With HSE06 on r²SCAN+rVV10 geometries, we obtain for a substrate-free HfO₂ film 4 cation layers thick, cut parallel to the (100) plane of the cubic Fm-3m crystal (bare) (remark: not checked against measurements; the film left that phase as it relaxed, and what it became depends on the search; the k-mesh can miss a band edge) a VBM depth below the mean vacuum level of the two faces of 8.33 eV, an electron affinity χ (two-surface average) of 2.96 eV and a computed energy band gap (counting any surface states) of 5.37 eV.
With one-shot HSE06 on r²SCAN+rVV10 orbitals and geometries, we obtain for a free-standing (010) slab of monoclinic (P21/c) ZrO₂ with 6 cation layers (with 2 H2O taken up on each face per 27 Å² cell) (remark: not checked against measurements; sensitive to the arrangement of H; the k-mesh can miss a band edge) an ionization energy of the surface with the higher vacuum level of 6.86 eV, a lower of the two faces' vacuum levels minus the valence band edge energy of 6.32 eV, an electron affinity (E_vac − EC), higher-E_vac face of 1.41 eV, a χ (surface with lower E_vac) of 0.87 eV and a computed energy band gap (counting any surface states) of 5.45 eV.
Calculations on an unsupported 2-cation-layer (100) slab cleaved from ferroelectric o-Hf₀.₅Zr₀.₅O₂ (Pca21) (polar axis c, Hf and Zr in alternate planes, with 2 × (O replaced by 2 F) on each face per 26 Å² cell) with r²SCAN+rVV10 (remark: the same calculation in HSE06 missed its lab check; the k-mesh can miss a band edge) yield an ionisation energy from the bulk band edge (polarisation's positive face) of 9.68 eV and a bulk-referenced IP on the negative side of the polarization of 9.61 eV.